First-principles data

[r²SCAN+rVV10] Al2HfSe5 (C2/m, No. 12): density = 5.04 g/cm³, E_hull (compound itself excluded from the hull) = 30 meV/atom, E_coh = 4.63 eV/atom